We ran r²SCAN + SOC on conduction electrons in russellite Bi2WO6 and found that its Seebeck coefficient at 900 K (doping 1e+18 per cm³) is -670 μV/K, its Seebeck coefficient at 900 K (doping 1e+19 per cm³) is -472 μV/K, its Seebeck coefficient at 900 K (doping 1e+20 per cm³) is -276 μV/K and its Seebeck coefficient at 900 K (doping 1e+21 per cm³) is -95 μV/K. When WO(PO4) [C2/c] is calculated with r²SCAN+U (remark: has imaginary modes), the most imaginary phonon frequency is -102 cm-1, the highest phonon frequency is 1202 cm-1 and the highest longitudinal phonon frequency at gamma is 1194 cm-1. We ran DFT (r2SCAN) on WFeSi [F-43m] (at 300 K) and found that its cubic forces at classical thermal displacements percent of harmonic is 9, its four phonon percent of heat carrying phonons scattering is 1 and its tunnelling percent of conductivity is 0.00. When BaYCuS3 [Cmcm] is calculated with DFT (r2SCAN), the mean static permittivity is 14.1, the mean polar phonon is 31 meV and the mean phonon is 21 meV.